{"formula": "HfZrO4", "sg": "Pc", "case": "Au on Hf's site, polar orthorhombic phase, Hf and Zr in alternate (001) planes, charge 0, spin 1/2, about C1 symmetry, nucleus: Zr with 7 O at 2.02 to 2.26 Å, 2.13 Å from the atom with the most spin", "xc": "r2SCAN on HSE06 geometries", "remark": "not checked against measurements", "CQ(⁹¹Zr) [MHz]": -31.7}